DFT results

Compound & Symmetry & Case & Theory & Remark & Result \\
\hline
intermediate of the gas-phase ligand exchange Ni(CH2CHCH2)Cp + SiF4 → NiCpF + SiF3CH2CHCH2 & - & singlet, with both the reactant and the product bonds & ωB97X-D3(BJ) & - & Ni-C distance (bond that the reaction breaks) 2.03 Å; Ni-C Mayer bond order (bond that the reaction breaks) 1.22; Si-F distance (bond that the reaction breaks) 1.90 Å; Si-F Mayer bond order (bond that the reaction breaks) 0.51; Ni-F distance (bond that the reaction forms) 1.87 Å; Ni-F Mayer bond order (bond that the reaction forms) 0.45 \\
cation-anion co-doped ZrO2 (Sc on 6.25% of metal sites, Cl on 3.12% of anion sites) in the antipolar orthorhombic Pbca phase & - & zero external stress, random alloy modelled by one Zr30Sc2O62Cl2 SQS & r2SCAN+rVV10 & - & volume per cation site 34.14 Å³ \\
trigonal Te & P3_121, #152 & interstitial ruthenium atom (Ru_i) & DFT-HSE06 & an unsure finite-size correction; a lower state may be missing; a charge may not be stable; this method missed its lab check on levels & zero phonon line (hole capture at charge 0) 0.36 eV; relaxation energy (hole capture at charge 0) 0.07 eV; emission peak if radiative (hole capture at charge 0) 0.29 eV; emission width at 300 K (hole capture at charge 0) 0.14 eV \\
amorphous SiO2 with 1.4 free OH per nm² & - & etch step (*O)3SiF + HF(g) + NH3(g) → (*O)2SiF2 + *OH + NH3(g) (HF breaking the Si-O back bond, with NH3 as the proton's relay), at the Si that starts bonded to F at 1.58, O at 1.62, O at 1.64 and O at 1.66 Å, whose 1.66 Å bond breaks, 1.45 nm² cell & HSE06-D3(BJ)//r2SCAN+rVV10 with a ωB97M-V cluster correction & r2SCAN+rVV10 missed its lab check on barriers; a barrierless path may exist; a higher saddle may lie on the way; one patch of a glass that a learned potential made; one site of one small amorphous model; the saddle covers only a later part of the step; the surface is metastable, as it has a lower form & activation barrier (from the start of the path) 0.04 eV; transition-state energy (relative to the separated reactants) -1.45 eV \\
a-InGaZnO (In:Ga:Zn = 1:2:1) & - & Ga atom (neighbours O at 1.87, 1.90 and 1.92 Å; H at 1.57 Å; nearest metal Zn at 3.00 Å; 1.57 Å from the defect) at an O vacancy holding one H (charge +1; as H on metal; the missing O was bonded to 2 Ga and 1 Zn; nearest metals Ga at 1.6 Å, Zn at 2.6 Å, Ga at 2.7 Å, Ga at 2.9 Å and Ga at 3.1 Å) & r2SCAN ΔSCF & not checked against measurements; a learned potential made the glass; without the cell's charged background, about 0.2 eV higher per unit of positive charge & core-level Ga 2p binding-energy shift (relative to its element's mean in the defect-free film) 0.32 eV \\
4H-SiC & - & interstitial fluorine atom paired with a substitutional beryllium impurity at the silicon site (F_i–Be_Si), 4H polytype, charge -1, C1 symmetry, atom: the defect's F, with 1 C and 1 Be as neighbours & DFT-r2SCAN & - & single-atom (Einstein) wavenumber (stiffest axis, with all other atoms held) 775 cm-1; single-atom (Einstein) wavenumber (middle axis, with all other atoms held) 273 cm-1; single-atom (Einstein) wavenumber (softest axis, with all other atoms held) 139 cm-1 \\
m-ZrO2 & - & substitutional tantalum impurity at the zirconium site paired with a substitutional calcium impurity at the zirconium site (Ta_Zr–Ca_Zr), charge 0, spin 1/2, about C1 symmetry, nucleus: Zr with 7 O at 2.07 to 2.22 Å, 2.22 Å from the atom with the most spin & PBEsol on HSE06 geometries & this charge is never the stable one; the isotropic part lacks core polarization & axial ⁹¹Zr hyperfine coupling b (A∥ = a + 2b) 0.23 MHz \\
a-InGaO (In:Ga = 3:1) & - & nearest metal to an H on metal at an O vacancy holding two H (charge 0) & r2SCAN ΔSCF & not checked against measurements; a learned potential made the glass & core-level In 3d binding-energy shift (relative to its element's mean in the defect-free film, mean over 7 sites where that is In) -0.11 eV; core-level In 3d binding-energy shift (relative to its element's mean in the defect-free film, lowest of 7 sites where that is In) -0.37 eV; core-level In 3d binding-energy shift (relative to its element's mean in the defect-free film, highest of 7 sites where that is In) 0.17 eV; scatter (1σ) of the core-level In 3d binding-energy shift (over 7 sites where that is In) 0.24 eV \\
gas-phase ligand exchange between WH2(O)Cl2 and AlH3 to form WH3(O)Cl and AlH2Cl & - & - & collision theory for hard spheres 5 Å across & not checked against measurements; no saddle was found, and the real rate may be far lower & log10 of an upper bound on the rate constant in cm³ molecule⁻¹ s⁻¹ (100 °C, high-pressure limit) -9.4; log10 of an upper bound on the rate constant in cm³ molecule⁻¹ s⁻¹ (200 °C, high-pressure limit) -9.3; log10 of an upper bound on the rate constant in cm³ molecule⁻¹ s⁻¹ (300 °C, high-pressure limit) -9.3; log10 of an upper bound on the rate constant in cm³ molecule⁻¹ s⁻¹ (400 °C, high-pressure limit) -9.2 \\
an Al vacancy near the interface of pseudomorphic Al0.25Ga0.75N on GaN(0001) & - & 6.1 Å into the Al0.25Ga0.75N from interface 2, the N face, (000-1), of GaN against Al0.25Ga0.75N, at a site bonded to 4 N & DFT-HSE06 & one site in one model; one charge is only metastable; the defect moves or rebonds away from this site; this method missed its lab check & vertical level above valence band of GaN (charge +4 to +3) 0.66 eV; relaxation energy after the vertical transition (charge +4 to +3) 0.70 eV; mass-weighted displacement ΔQ between the charge states (+4/+3) 2.0 amu^½ Å \\
clean hexagonal La2O3(0001) & - & ordered monolayer of the sulfonic acid C8H18O3S (R-SO3H → RSO3* + H*, R = octyl, H* on a surface anion), grafting density 4.99 molecules/nm², 2 per simulation cell & rev-vdW-DF2 & includes a rearrangement of the surface & number of gauche bonds in the tails 0 per cell; mean number of bonds to the surface 4.5 per molecule; mean bond length from the molecule's O to the surface's La 2.81 Å \\
NO* on Rh(111) at an acac precoverage of 1.9 nm⁻² & - & 1.57 nm² cell, acac: acetylacetonate & rev-vdW-DF2 & - & shortest bond from adsorbate N to surface Rh 2.01 Å; N-O bond length within the adsorbate 1.21 Å \\
reaction MoCp(CO)2(NO)(g) + 1/2 CH3CH(CH3)OH(g) → Mo(s) + 1/2 CpH(g) + 1/2 CH3C(CH3)O(g) + 5/8 CH2CHCCH(g) + 3/2 CO2(g) + 1/2 HCN(g) + 1/4 N2(g) & - & - & ωB97M-V with measured sublimation enthalpies & this method missed its lab check & reaction enthalpy at 298 K -0.98 eV \\
GaAs & - & substitutional tin impurity at the gallium site paired with a substitutional carbon impurity at the arsenic site (Sn_Ga–C_As), charge state 0, C_3v symmetry & HSE06 at r2SCAN's lattice & - & mean distance from C to 3 Ga neighbours (for the defect's C, 64-site cell, one k-point) 2.061 Å \\
free-standing (101) slab of tetragonal (P42/nmc) Hf0.5Zr0.5O2 with 6 cation layers & - & (hkl) relative to a 3.6 Å × 3.6 Å × 5.2 Å cell, planes alternately Hf and Zr, adsorbate-free, 2 Sm on Hf sites with 1 V_O per 45 Å² cell, dopants in the first cation layer & r2SCAN+rVV10 & this method missed its lab check; the doped film is only metastable; the doped film is only metastable with the dopants in the middle; includes a rearrangement of a face with the dopants in the middle & segregation energy from the film's middle (negative if favorable) -0.865 eV per Sm \\
bilayer of BiTeBr (Br-Bi-Te from the bottom) on BiTeBr (Te-Bi-Br from the bottom) in AbC CaB stacking & - & stacking listed bottom to top, anions in uppercase & r2SCAN+rVV10 & not checked against measurements & energy relative to AbC AbC stacking 75.49 meV per unit cell; interlayer spacing between the facing atomic planes 3.772 Å \\
AlN & - & substitutional silicon impurity at the aluminum site paired with a substitutional hafnium impurity at the aluminum site (Si_Al–Hf_Al), charge -1, spin 1/2, about Cs symmetry, nucleus: Si with 3 N at 1.85 to 1.87 Å and 1 Hf at 2.58 Å, part of the defect, 2.58 Å from the atom with the most spin & PBEsol on HSE06 geometries & the isotropic part lacks core polarization & isotropic ²⁹Si hyperfine coupling a 77.1 MHz; axial ²⁹Si hyperfine coupling b (A∥ = a + 2b) -9.86 MHz \\
the aqueous cleavage of the Si-N bond of Si(NH2)2(OH)-NHSiH3 (a cluster model of silicon nitride) by F⁻ & - & 1 further explicit water, etchant at 1 mol/L, associative path & r2SCAN-D4/SMD//B3LYP-D4 & this method missed its lab check; with so few waters the separated reactants lie too high, so the etchant seems too reactive & Gibbs energy of the reactant complex relative to the separated reactants (25 °C) -9.7 kJ/mol; Gibbs energy of the first transition state relative to the separated reactants (Si-F forms, 25 °C) 21.0 kJ/mol; Gibbs energy of the first intermediate relative to the separated reactants (adduct, 25 °C) 1.5 kJ/mol; Gibbs energy of the second transition state relative to the separated reactants (H transfer, 25 °C) 31.4 kJ/mol; Gibbs energy of the second intermediate relative to the separated reactants (adduct, 25 °C) 36.8 kJ/mol; Gibbs energy of the product complex relative to the separated reactants (25 °C) -16.7 kJ/mol \\
HfZrO4 & Pc, #7 & substitutional tungsten impurity at the hafnium site paired with a substitutional aluminum impurity at the zirconium site (W_Hf–Al_Zr), polar orthorhombic phase, Hf and Zr in alternate (001) planes, charge +2, spin 1/2, about C1 symmetry, nucleus: Zr with 7 O at 2.06 to 2.30 Å, 3.64 Å from the atom with the most spin & DD-PBE0 on HSE06 geometries & the isotropic part is numerically unsure by about 3 MHz; the isotropic part lacks core polarization & isotropic ⁹¹Zr hyperfine coupling a 4.05 MHz \\
InP(110) + 4.1 Br/nm² (adsorbed on the bare surface) & - & removal of one surface atom as InBr(g), surface area of 1.47 nm² per cell & r2SCAN+rVV10 & not checked against measurements; a rebuilt layer, which a real surface needn't reach; an upper bound & removal energy (at the easiest site found, with any ligands taken from the surface) 3.26 eV \\
H-covered Ge(110) with one adatom bound to each topmost Ge & - & etch step (*Ge)(*GeH)GeF2 + HCl(g) → (*GeH)GeClF2 + *GeH (HCl breaking the Ge-Ge back bond; once the site has reacted with 1 HF), simulation cell of 1.36 nm² & rev-vdW-DF2//r2SCAN+rVV10 & not checked against measurements & adsorption energy before reaction (negative if bound) -0.25 eV; reaction energy (from the separated reactants to the product) -0.63 eV \\
a-InZnO (In:Zn = 1:1) & - & O atom (bonded to 1 In and 2 Zn; 2.88 Å from the defect) at an O vacancy (charge +2; the missing O was bonded to 2 In and 2 Zn; nearest metals Zn at 2.4 Å, In at 2.5 Å, Zn at 2.7 Å, In at 2.8 Å and Zn at 2.9 Å) & LAK on r2SCAN geometries & such values missed their lab check; a learned potential made the glass & quadrupole coupling C_Q of ¹⁷O 3.06 MHz \\
m-HfO2 & - & substitutional aluminum impurity at the hafnium site paired with a substitutional aluminum impurity at the hafnium site (Al_Hf–Al_Hf), q = -1, S = 1/2, approximately C1 symmetry & r2SCAN on HSE06 geometries & this charge is never the stable one & net spin on all the Al atoms -0.01 electrons; net spin on all the Hf atoms -0.01 electrons; net spin on all the O atoms 1.02 electrons \\
monoclinic (P21/c) Hf0.5Zr0.5O2 with Tb on 6.25% of the cation sites and compensating vacancies on 1.56% of the O sites & - & stress-free, one quasi-random Hf15Zr15Tb2O63 cell & DFT-r2SCAN & not checked against measurements & shortest edge of the pseudocubic cell 5.171 Å; middle edge of the pseudocubic cell 5.212 Å; longest edge of the pseudocubic cell 5.341 Å \\
FeAl & Pm-3m & in tension along [111], other stresses relaxed & DFT-r2SCAN & a lower, probably false magnetic state was set aside; run without spin, though a magnetic state lies lower at the highest stress & transverse strain (along [1-10], at 15% tensile strain) -2.8 % \\
amorphous indium silicon oxide (In:Si = 5:1 in atomic ratio) with interstitial hydrogen & - & 155-atom cell, configuration 5 & HISS & a learned potential made the glass; the activation energy is too high, to judge by measurements on In-Ga-Zn oxides & long-range migration barrier from the deepest site (charge +1) 1.35 eV \\
polar dissociation of an isolated Fe(OAc)3 molecule to Fe(OAc)2⁺ and OAc⁻ by electron impact & - & - & PBE0-D3(BJ)//ωB97X-D3(BJ) & not checked against measurements & thermochemical threshold energy at 0 K 7.73 eV \\
otherwise hydrogen-terminated Si(001)-2×1 surface & - & reaction GeCl3* + H* → GeCl2* + HCl(g) (elimination from an adsorbed fragment; the group's Cl leaves with the other site's H) at neighbouring atoms of two dimers in one row (Ge-GeCl3 and Ge-H), in-plane supercell area of 2.36 nm² & r2SCAN+rVV10 & its k-points omit Γ, so the gap may be too wide; the path's product lies well above the lowest & highest occupied level of the slab (after the step, with any gaseous product gone, relative to vacuum) -5.43 eV; lowest unoccupied level of the slab (after the step, with any gaseous product gone, relative to vacuum) -4.81 eV \\
a-InGaZnO (In:Ga:Zn = 1:4:1) & - & O atom (bonded to 1 In, 1 Ga and 1 Zn; 1.52 Å from the defect) at interstitial H (charge +1; as a hydroxyl; nearest metals Ga at 2.3 Å, In at 2.5 Å, In at 2.5 Å, Ga at 2.6 Å and Ga at 2.8 Å) & DFT-r2SCAN & not checked against measurements; a learned potential made the glass; without the cell's charged background, about 0.2 eV higher per unit of positive charge; with the core hole its sign may differ & initial-state O 1s binding-energy shift (relative to its element's mean in the defect-free film) 0.32 eV; initial-state O 1s binding-energy shift (relative to the same atom without the defect) 0.59 eV \\
breaking of the Ge-Si bond in a cluster model of SiGe, GeH2F-SiH3, on reaction with F⁻ in the aqueous phase & - & 3 additional explicit waters, etchant concentration 1 mol/L, associative mechanism, alternative to the lowest-energy path located & PBE0-D3(BJ)/SMD//B3LYP-D4 & this method missed its lab check; rough, as a constrained structure stands in for a saddle; ωB97M-V's barriers for Ge and SiGe are far above those from measured etch rates & Gibbs energy barrier at 25 °C (largest rise from the reactants or any minimum reached first) 149.4 kJ/mol \\
interstitial O near the a-Al2O3/a-SiO2 interface & - & depth of 5.5 Å in amorphous SiO2 from interface 1, 2 Si neighbor(s) in charge state +1, 2 Si neighbor(s) in charge state -2 & TASK & one site in one model; one charge is only metastable; the defect moves or rebonds away from this site; not converged with the cell's size; the same calculation in HSE06 missed its lab check & transition level above valence band of amorphous Al2O3 (+1/0) -0.11 eV \\
reactant complex of the gas-phase oxidative addition Cu(acac) + HI → CuH(acac)I & - & singlet; acac: acetylacetonate & PBE0-D3(BJ)//ωB97X-D3(BJ) & not checked against measurements & enthalpy at 298 K relative to the separated reactants -72.4 kJ/mol \\